Simulation summary

Within r2SCAN, Ni<sub>5</sub>RhIn<sub>3</sub>Sn<sub>3</sub> (space group Pmm2, no. 25) is found to have a CIE 1976 lightness of 77, a CIE a* of 3, a b* value of 13 and a C*<sub>ab</sub> of 13. Within r2SCAN, YSi<sub>3</sub> (space group I4/mmm, no. 139) is found to have a CIE 1976 lightness of 83, a CIE a* of 1, a b* value of 1 and a C*<sub>ab</sub> of 1.